DFT results

Task: estimate the DFT-PBEsol result for CdTe (P42/mnm) (remark: doubtful).
Answer: static k value 10.7
Measurements on CdTe (zincblende, F-43m) find a static permittivity of 10.2 (300 K).

Task: estimate the DFT-r2SCAN result for BeZn3Te4 (P-43m) (biaxial ε∥ = -3%, (001) plane).
Answer: static k value 9.8

Q: What does PET-OMAD-S (machine-learned potential) give for Zr6Ge2Al (P-62m)?
A: The formation energy from the elements is -0.58 eV/atom.

Task: estimate the PBEsol+DMFT result for LuSc3Ti2Co6 (Cm).
Answer: maximum long-time d-shell magnetic moment in the paramagnetic phase 0.311 μ_B, largest instantaneous d-shell moment m_inst 1.608 μ_B and quasiparticle mass renormalisation 1.519

Q: What does DFT-r2SCAN give for Cs2RbSbF6 (Fm-3m)?
A: The crystallographic density Dx is 4.270 g/cm3, the average nearest-neighbor distance is 2.488 Å, the unit-cell parameter a is 9.701 Å and the average distance from the Sb site to its 6 nearest neighbors is 2.193 Å.

Task: estimate the DFT-HSE06 result for Ca2ZnPtN (P4/mmm).
Answer: formation energy from the elements -0.60 eV/atom

Q: What does EAM (force field) give for Ti3Cu4 (I4/mmm) (+1% biaxial strain in the (001) plane)?
A: The strain-induced change in total energy is 0.572 meV per atom and the average in-plane stress (σxx + σyy)/2 (tensile > 0) is 0.731 GPa.

Q: What does DD-PBE0 give for CsSnF2Br (Cm) (ε_[010] = -0.75%, uniaxial)?
A: The calculated Eg^dir is 5.087 eV.

Q: What does HISS give for AlPt2In (Pmm2)?
A: The calculated band gap Eg is 0.00 eV.

Task: estimate the DFT-r2SCAN result for MgPt2Al (P4/mmm).
Answer: formation energy from the elements -1.01 eV/atom

Q: What does SevenNet-0 (machine-learned potential) give for ZrV2TaN4 (P2/m) (remark: without LO-TO splitting)?
A: The top zone-centre optical mode is 502 1/cm.

Q: What does AK13 give for gamma-InSe (+3% shear, axes [1-100] and [0001])?
A: The calculated band gap Eg is 1.63 eV.
Measurements on unstrained InSe (γ, R3m) find a band gap of 1.25 eV (single crystal, 298 K, PL peak energy, exfoliated multilayer flake about 20 nm thick, photoluminescence).

Q: What does HISS give for BeCdSeTe (Pmm2) (biaxial ε∥ = +0.5%, (100) plane)?
A: The cell volume per atom is 25.2 A^3/atom.

Q: What does MS1 give for Ta4V3 (P6/mmm)?
A: The density of states within about 0.2 eV of the Fermi energy is 0.974 states/eV per atom.

Task: estimate the PET-OMAD-S (machine-learned potential) result for CaAg5Mg (I-4m2).
Answer: formation energy from the elements -0.22 eV/atom

Task: estimate the DFT-r2SCAN result for α-Ge3N4 (ε_[11-20] = -1.2%, uniaxial).
Answer: unit-cell parameter a 8.214 Å, c lattice constant 5.955 Å, crystallographic density Dx 5.271 g/cm3, average nearest-neighbor distance 1.829 Å, shortest Ge–neighbor distance in the first coordination shell 1.821 Å and longest center-to-vertex distance in the Ge coordination polyhedron 1.848 Å
As measured, unstrained Ge3N4 (α, P31c) has a = 8.202, c = 5.941 Å and a density of 5.25 g/cm³.